Simulation summary

Q: What does DFT-PBEsol give for ErPtO2 (R-3m)?
A: The density is 10.95 g/cm3, the average distance from each atom to its closest neighbor is 2.033 angstrom, the unit-cell parameter a is 3.388 angstrom, the lattice constant c is 18.04 angstrom and the mean distance between the platinum site and the 2 closest atoms is 1.974 angstrom.

Q: What does DFT-r2SCAN give for TaRuMn2O8 (Imm2)?
A: The net magnetic moment μ is 0.25 Bohr magnetons per atom.

Q: What does DFT (LDA) give for ordered Cd0.5Mg0.5Se (P3m1)?
A: The calculated direct band gap is 1.005 eV.

Task: estimate the r2SCAN+rVV10 result for Mo2VReTe8 (Imm2) ((010)-plane biaxial strain: +2%, cell clamped out of plane) (remark: doubtful: the gap is so narrow that the bands may be inverted).
Answer: CBM effective mass 1.55 m₀